Computed values

Al2PSb(110) in No. 122, 10.3 Å film
functional: r2SCAN
surface energy γ: 0.8 J m-2

CsKO8BrCl in No. 160
functional: SevenNet-l3i5 (machine-learned potential)
polycrystalline shear modulus in the Voigt-Reuss-Hill approximation: 2.76 GPa
aggregate Young's modulus Y (VRH): 7.71 GPa
maximum zone-centre vibrational frequency of the computational cell: 1035 cm^-1
formation energy referenced to the R-3m phases of CsKO8Cl2 and CsKO8Br2: 1.863 meV/atom
ν (Hill average): 0.394
longitudinal wave speed cL in a polycrystal: 2.314 km/s

In3GaAl2As2Sb4 in No. 1
functional: PBEsol
heat of formation: -0.1 eV per atom

Heusler TaRu2Al in Fm-3m
functional: HSE06
theoretical energy band gap: 0.4 eV

W2RuNi in No. 123, Ir_Ru center, 1 in 8
functional: PBEsol
energy of substitution: -0.5 eV

LiTiSi2O6 clinopyroxene(001) in No. 15, 5.0 Å film
functional: PBEsol
surface energy γ: 1.5 J m-2

HfInSe2(11-20) in No. 160, 5.4 Å film
functional: r2SCAN
work function Φ: 4.2 eV

Sn3Ge7Si6 in No. 8, P_Ge center (site 2 of 7), 1 in 14
functional: PBEsol
remark: doubtful
DOS near EF (about ±0.4 eV): 0.165 states/eV per atom

YB2C in Pbam, (100) surface, 6.7 Å film
functional: r2SCAN+D3(BJ)
DOS near EF (about ±0.2 eV): 0.144 states/eV per atom

BaMgIn3(100) in No. 119, 4.8 Å film
functional: r2SCAN
work function Φ: 3.2 eV

Co2Pt(001) in No. 141, 5.5 Å film
functional: MEAM (force field)
surface energy γ: 2.5 J m-2

RuCoPbO6 in No. 149, Pb_i^× center, 27-atom cell
functional: r2SCAN+rVV10
DOS near EF (about ±0.4 eV): 0.271 states/eV per atom
spin polarisation in the vicinity of the Fermi level: -13.52 %
total spin magnetic moment of the cell: 5.694 μ_B
largest single-site spin moment (m_max): 1.193 μ_B

MnFe7(100) in No. 139, 5.9 Å film
functional: HISS
remark: doubtful
work function Φ: 4.7 eV

Ga5Al3Te3Se5 in No. 156, P_Se center (site 5 of 5), 1 in 15
functional: PET-OMAD-S+D3(BJ) (machine-learned potential)
energy of substitution: 1.1 eV

Sc6P2As3Sb in C2/m
functional: LDA
DOS near EF (about ±0.4 eV): 0.176 states/eV per atom

Nb5GaSn2 in C2/c, (010) surface, 10.6 Å film
functional: PBEsol
surface energy γ: 2.1 J m-2

GeO in No. 44, sheet, 2 layers
functional: MVS
ionization potential (IP): 6.2 eV

BaPtGa3 in No. 15, Li_Ga center (5-fold site), 1 in 18
functional: PBEsol
DOS near EF (about ±0.4 eV): 0.461 states/eV per atom

CaYAgS3 in P21/m, (100) surface, 7.3 Å film
functional: r2SCAN
surface energy γ: 0.9 J m-2

BaLa2Mn2O7 in No. 139, V_Mn^× center, 24-atom cell, from the pure elements
functional: HSE06
remark: doubtful: it includes the strain energy of another functional's geometry
E_f: 4.9 eV

RuSn2 in No. 140, Ca_Sn center, 1 in 16
functional: LDA
remark: doubtful: it includes the strain energy of another functional's geometry
energy of substitution: -0.4 eV

YRhAl4Ge2 in R-3m, (11-20) surface, 4.1 Å film
functional: r2SCAN
surface energy γ: 1.3 J m-2

InGeTe3, P_Te center in a sheet, 16.7% P
functional: PBEsol+D3(BJ)
remark: doubtful
work function Φ: 5.2 eV

Mg3Sn5O8 in No. 99, Tl_Sn center (site 1 of 4), 1 in 10
functional: r2SCAN
theoretical widest DOS gap near the Fermi level EF: 1.210 eV
theoretical E_gap (HOMO-LUMO): 0.000 eV